DFT results

MoO2 (space group Pnma); r2SCAN+U; density: 5.95 g/cm³; energy above competing phases: 83 meV/atom; states at Fermi level: 0.06 per eV per atom [measured: MoO2 (rutile-type): density 6.47 g/cm³]
Na2HgSe2 (space group I4/mmm); r2SCAN; density: 4.56 g/cm³; energy above competing phases: 31 meV/atom; cohesive energy: 2.41 eV/atom
SiTeS (space group P21/c); r2SCAN; density: 3.32 g/cm³; energy above competing phases: 24 meV/atom; cohesive energy: 3.71 eV/atom
monoclinic Li₃WO₄ (space group #13); r2SCAN; density: 6.28 g/cm³; energy above competing phases: 92 meV/atom; cohesive energy: 5.26 eV/atom
monoclinic ZrTi₄N (space group #15); r2SCAN; density: 5.14 g/cm³; energy above competing phases: 54 meV/atom; cohesive energy: 5.55 eV/atom; states at Fermi level: 0.60 per eV per atom
orthorhombic Pd₃B (space group #62); r2SCAN; density: 10.78 g/cm³; energy above competing phases: -8 meV/atom; cohesive energy: 4.89 eV/atom; states at Fermi level: 0.36 per eV per atom [measured: density 10.925 g/cm³ (X-ray)]
RhSnTe (space group P21/c); r2SCAN; density: 8.55 g/cm³; energy above competing phases: -19 meV/atom; cohesive energy: 4.18 eV/atom
chalcopyrite CdSnAs₂ (space group #122); r2SCAN; density: 5.57 g/cm³; cohesive energy: 2.72 eV/atom; states at Fermi level: 0.001 per eV per atom [measured: density 5.72 g/cm³ (chalcopyrite)]
trigonal In₂Te (space group #164); r2SCAN+rVV10; density: 6.55 g/cm³; energy above competing phases: 145 meV/atom; cohesive energy: 2.75 eV/atom; states at Fermi level: 0.50 per eV per atom [measured: In2Te (phase not stated): density 6.47 g/cm³]
orthorhombic Fe₅CoGa₂ (space group #55); PBEsol; density: 8.55 g/cm³; energy above competing phases: 31 meV/atom; states at Fermi level: 0.62 per eV per atom
monoclinic LuAsP₄ (space group #11); r2SCAN+rVV10; density: 5.16 g/cm³; energy above competing phases: 26 meV/atom; cohesive energy: 4.22 eV/atom
GaSb; r2SCAN; density: 5.52 g/cm³; energy above competing phases: -235 meV/atom; cohesive energy: 2.93 eV/atom [measured: density 5.613 g/cm³ (300 K), cohesive energy 3 eV per atom (zincblende)]